Computed values

When TaHfC2 (space group R3m) is calculated with DFT-PBEsol, the bulk modulus B is 277 GPa.
When L12 Fe3Ga (+2% equibiaxial strain in (001), other strain components zero) is calculated with vdW-DF2 (remark: without LO-TO splitting), the highest-frequency Γ mode without LO–TO splitting is 239 cm^-1.
When LuCuSi (space group P63mc) (+1% biaxial strain in the (0001) plane) is calculated with DFT (r2SCAN), the DOS near EF (about ±0.2 eV) is 0.153 states/eV per atom, the elastic strain energy is 1.826 meV atom⁻¹ and the direction-averaged in-plane stress σip (positive for tension) is 1.761 GPa.
We ran SevenNet-0 (machine-learned potential) on RbBrF2 (space group P63/mmc) (+2% equibiaxial strain in (0001), other strain components zero) (remark: without LO-TO splitting) and found that its highest-frequency Γ mode without LO–TO splitting is 423 cm^-1.
When SrAl2Te4 (space group Cccm) is calculated with r2SCAN+D3(BJ)-ATM, the ΔEf is -1.00 eV atom⁻¹.
We ran vdW-DF3-opt1 on BeZn3SeTe3 (space group Cm) and found that its conduction-band effective mass is 0.14 m0.
We ran PET-MAD-S 1.6 (machine-learned potential) on theta-TaN (space group P-6m2) and found that its Γ-point frequency of the computational cell's topmost phonon branch is 576.3 cm^-1.
When LaNaOTe (space group P4/nmm) is calculated with SevenNet-l3i5 (machine-learned potential), the bulk modulus B is 48 GPa.